Within HSE06 hybrid DFT, Cl on S's site in free-standing monolayer 2H-MoS2 (remark: a further charge may be stable) is found to have a preferred charge state when the Fermi level lies at the middle of the band gap of 1 e, a highest stable charge state of 1 e and a smallest stable q (signed) of 0.00 e. Within dielectric-dependent range-separated hybrid r2SCAN, an adatom of Sc on free-standing monolayer 2H-WS2 (remark: a charge is only barely stable) is found to have a preferred charge state when the Fermi level lies at the middle of the band gap of 1 e, a highest stable charge state of 2 e and a smallest stable q (signed) of -1 e. the in-layer Ti interstitial defect in free-standing ML 2H-WSe2 was studied in rev-vdW-DF2, where its preferred charge state when the Fermi level lies at the middle of the band gap equals 0.00 e. the in-layer Fe interstitial defect in free-standing ML 2H-MoSe2 was studied in dielectric-dependent range-separated hybrid r2SCAN, where its preferred charge state when the Fermi level lies at the middle of the band gap equals 1 e, its highest stable charge state equals 1 e and its smallest stable q (signed) equals -1 e.